one-shot HSE06 on r2SCAN+rVV10 orbitals and geometries gives an unsupported (111) nanosheet comprising 3 cationic layers of orthorhombic Pca21-ZrO2 (polar c axis, 46 Å² surface cell with 4 H2O adsorbed per face and 1 H⁺ moved from the P+ face to the P− face) (remark: not checked against measurements; some molecules are loosely bound and turn easily; sensitive to the arrangement of H; the k-mesh can miss a band edge) an EA (bulk band edge, positive polar face) of 1.41 eV.